Simulation summary

crystal	space group	method	largest normal-mode wavenumber at the simulation cell's Brillouin-zone center [1/cm]	ΔH_mix relative to AgInGa4S4Se4 (P-42m) and AgInGa4Te4Se4 (P-42m) [meV/atom]
Ga4InAgTeS3Se4	Cm	HSE06	340.2	0.215